rhombohedral Fe2(SO4)3, T/K = 300 by r2SCAN+U => median mean free path Λ of thermal energy carriers 7.7 nm, median lifetime of heat-carrying phonons 3.1 ps
orthorhombic CsVOF3 (Pbam), T/K = 300 by r2SCAN+U => median mean free path Λ of thermal energy carriers 2.7 nm, median lifetime of heat-carrying phonons 1.4 ps
monoclinic KEr(SO4)2 (P21/c), T/K = 300 by r2SCAN meta-GGA => median mean free path Λ of thermal energy carriers 8.3 nm, median lifetime of heat-carrying phonons 3.5 ps
RbGaH2 (Pnma), at 300 K by r2SCAN meta-GGA => median mean free path Λ of thermal energy carriers 9.5 nm
NASICON-type KZr2(PO4)3, T/K = 300 by r2SCAN meta-GGA => median mean free path Λ of thermal energy carriers 1.9 nm, median lifetime of heat-carrying phonons 0.90 ps
quadruple perovskite DyCu3Fe4O12, T/K = 300 by r2SCAN+U => median mean free path Λ of thermal energy carriers 4.6 nm, median group speed of heat-conducting phonon modes 3.0 km s⁻¹, median lifetime of heat-carrying phonons 1.5 ps
hexagonal Fe2(HPO3)3 (P63/m), T/K = 300 by r2SCAN+U => median mean free path Λ of thermal energy carriers 34 nm, median lifetime of heat-carrying phonons 11 ps
monoclinic Rb2SrP2O6 (C2/m), T/K = 300 by r2SCAN meta-GGA => median mean free path Λ of thermal energy carriers 5.9 nm
monoclinic Sr2BN2I (P21/m), T/K = 600 by r2SCAN meta-GGA => median mean free path Λ of thermal energy carriers 5.5 nm, median lifetime of heat-carrying phonons 3.8 ps
cubic ThOs4As12 (Im-3), T/K = 300 by r2SCAN meta-GGA => median mean free path Λ of thermal energy carriers 24 nm, median lifetime of heat-carrying phonons 11 ps
BC8 Si, T/K = 600 by r2SCAN meta-GGA => median mean free path Λ of thermal energy carriers 81 nm, median group speed of heat-conducting phonon modes 4.2 km s⁻¹, median lifetime of heat-carrying phonons 19 ps
rhombohedral KBe2(BO3)F2 (R-3c), T/K = 300 by r2SCAN meta-GGA => median mean free path Λ of thermal energy carriers 4.8 nm